First-principles data

PET-OMat-S (machine-learned potential) predicts that monoclinic MgSnO₃ (No. 11) (uniaxially strained by -0.8% along [010]) (remark: without LO-TO splitting) has a highest optical phonon frequency at Γ of 680 cm⁻¹. PBEsol gives monoclinic Ti₄CuAgAl₆ (No. 12) (remark: without LO-TO splitting) a highest optical phonon frequency at Γ of 368 cm⁻¹. PBEsol predicts that Sr2MnO2F2 (I4/mmm) (on the lattice of Sr2CuO2F2) (remark: without LO-TO splitting) has a highest optical phonon frequency at Γ of 454 cm⁻¹. PET-OMAD-S (machine-learned potential) gives hexagonal KLuO₂ (No. 194) (remark: without LO-TO splitting) a highest optical phonon frequency at Γ of 496 cm⁻¹. SOGGA gives cubic Ge₅Si₃ (No. 215) (remark: without LO-TO splitting) a highest optical phonon frequency at Γ of 402 cm⁻¹. r2SCAN gives rhombohedral PtF₃ (No. 167) (remark: without LO-TO splitting) a highest optical phonon frequency at Γ of 513 cm⁻¹. HSE06 predicts that tetragonal Ta₂Co (No. 140) (remark: without LO-TO splitting) has a highest optical phonon frequency at Γ of 327 cm⁻¹. PBEsol+SOC gives cubic MgHfPtZn (No. 216) (at 10 GPa) (remark: without LO-TO splitting) a highest optical phonon frequency at Γ of 303 cm⁻¹. r2SCAN+rVV10 predicts that orthorhombic Si₂S (No. 63) (at 2 GPa) (remark: without LO-TO splitting) has a highest optical phonon frequency at Γ of 573 cm⁻¹. PBEsol gives monoclinic MgAsPN₄ (No. 9) (remark: without LO-TO splitting) a highest optical phonon frequency at Γ of 1060 cm⁻¹. HISS predicts that tetragonal CaPtSn₂Si (No. 107) (remark: without LO-TO splitting) has a highest optical phonon frequency at Γ of 396 cm⁻¹. HSE06 gives monoclinic BaPb₂V₆O₁₈ (No. 5) (+4.5% [001]/[010] shear strain) (remark: without LO-TO splitting) a highest optical phonon frequency at Γ of 1022 cm⁻¹. PBEsol predicts that cubic Fe₂GaGe (No. 225) (remark: without LO-TO splitting) has a highest optical phonon frequency at Γ of 251 cm⁻¹. HSE06 gives rhombohedral CdZn₂In₂O₆ (No. 160) (at 5 GPa) (remark: without LO-TO splitting) a highest optical phonon frequency at Γ of 707 cm⁻¹. SevenNet-0 (machine-learned potential) predicts that cubic NaLiTe (No. 216) (remark: without LO-TO splitting) has a highest optical phonon frequency at Γ of 199 cm⁻¹. r2SCAN predicts that monoclinic Ga₂AlP₂N (No. 8) (remark: without LO-TO splitting) has a highest optical phonon frequency at Γ of 677 cm⁻¹. MACE-MPA-0 (machine-learned potential) predicts that tetragonal Mg₂PbGeSb₄ (No. 82) (remark: without LO-TO splitting) has a highest optical phonon frequency at Γ of 257 cm⁻¹. PBEsol gives trigonal MgHg₂Zn₃Se₆ (No. 156) (remark: without LO-TO splitting) a highest optical phonon frequency at Γ of 307 cm⁻¹. PET-OMat-S (machine-learned potential) gives trigonal AgGeBi (No. 156) (remark: without LO-TO splitting) a highest optical phonon frequency at Γ of 164 cm⁻¹. rVV10 predicts that trigonal HfNbPtS₆ (No. 156) (remark: without LO-TO splitting) has a highest optical phonon frequency at Γ of 351 cm⁻¹. PET-OMat-S+D3(BJ) (machine-learned potential) predicts that rhombohedral Cd₃ZnSe₄ (No. 160) (at 4 GPa) (remark: without LO-TO splitting) has a highest optical phonon frequency at Γ of 242 cm⁻¹. HSE06 predicts that trigonal Ag₂HfP₂ (No. 164) (remark: without LO-TO splitting) has a highest optical phonon frequency at Γ of 301 cm⁻¹. rev-vdW-DF2 gives cubic Cr₂Rh (No. 227) (remark: without LO-TO splitting) a highest optical phonon frequency at Γ of 282 cm⁻¹. PET-OMat-S (machine-learned potential) predicts that Ba2MnZn2Sb2O2 (I4/mmm) (remark: without LO-TO splitting) has a highest optical phonon frequency at Γ of 351 cm⁻¹.